| Crystal | Symmetry | Case | Theory | Remark | Result |
|---|---|---|---|---|---|
| Sr₂ZrSnSi₂O₁₀ (100) surface | P2₁/c | - | r2SCAN | - | electron affinity E_ea calculated with a semilocal XC functional 1.90 eV; semi-local DFT ionization potential (IP) 6.76 eV |
| inverse spinel nickel aluminum oxide | Imma | - | r2SCAN+U | - | shear modulus 119 GPa; Young's modulus of elasticity 304 GPa |
| AcNi₂As₂ | Imm2 | - | r2SCAN | - | heat of formation -0.85 eV per atom |
| CoIrP₄ (001) surface | P2₁ | spin-restricted | r2SCAN | may be polar | γ_surf 1.45 J m-2 |
| Zr₂RuPd₂Bi₂ (001) surface | I4/mmm | - | r2SCAN | - | WF 4.18 eV |
| Na4SnSe4 | P-421c | (110) surface | r2SCAN+rVV10 | - | E_vac − E_VBM 4.94 eV |
| T12-germanium | - | - | r2SCAN+rVV10 | - | heat of formation 0.05 eV per atom |
| BiSc₃S₆ | P2₁/m | interstitial H atom | the study of a defect (r2SCAN, against HSE06's band edges) | - | ΔH_f of the defect at E_F = E_VBM + E_g/2 in its most favorable growth limit 1.15 eV |
| Ti₄Al₂C₃ | P-3m1 | - | r2SCAN | - | heat of formation -0.78 eV per atom |
| YBi₃O₆ | P2/c | - | r2SCAN+U | - | total magnetic moment per atom 0.00 μ_B/atom |
| Hf₆Ge₇Se₇ | P4/nmm | - | r2SCAN+rVV10 | - | elongation of the Wulff polyhedron 1; Wulff shape flatness 4.08; dominant facet family's share of the equilibrium crystal shape (ECS) area 67 %; ⟨γ⟩_Wulff 0.59 J m-2; formation energy at a particle size of 5 nm -0.851 eV per atom; sphericity Ψ of the equilibrium particle shape 0.67 |
| SrTi₂N₃ (010) surface | Immm | - | r2SCAN | on (010), with the saddle 0.16 eV below the gas | r2SCAN NH₃(g) dissociative chemisorption barrier 0.00 eV |
| Bi₂Mg₇O₁₀ | P2₁ | - | r2SCAN+U | - | bulk modulus K 95 GPa |
| Co3Ni2Pt | C2/m | - | r2SCAN | - | heat of formation -0.06 eV per atom |
| Ni14Cu10Ag3 | P-3m1 | - | r2SCAN | the magnetic order is undecided | total magnetic moment per atom 0.23 μ_B/atom |
| Sc₁₂Co₂OsSnSi₂ | Immm | - | r2SCAN | - | volumetric mass density 4.70 g cm⁻³; formation energy with respect to competing phases 28 meV/atom; cohesive energy per atom 4.85 eV per atom; DOS at E_F 0.63 per eV per atom |